compound; symmetry; theory; theoretical maximum solar cell efficiency for a film 50 nm thick [%]; theoretical offset of the absorption edge above E_g [eV]
chalcopyrite CuAlS2; I-42d; an independent-particle absorption spectrum (r2SCAN, shifted to HSE06's gap); 0.5; 0.18
chalcopyrite AgAlS2; -; an independent-particle absorption spectrum (r2SCAN, shifted to HSE06's gap); 0.5; 0.19
chalcopyrite CuAlSe2; I-42d; an independent-particle absorption spectrum (r2SCAN, shifted to HSE06's gap); 4.1; 0.15
MnSn2O6; Pbcn; an independent-particle absorption spectrum (r2SCAN, shifted to HSE06's gap); 0.9; 0.09